Formula & Case & Functional & Remark & Hirshfeld moment of Sr [μB] & Net spin moment [μB] \\
\hline
single Sr atom on freestanding 1T-TiS₂ monolayer with two S vacancies at nearest sites on opposite faces & transition state for permeation through the layer & r²SCAN+rVV10 & the spin state depends on the k-mesh & 0.02 & 4 \\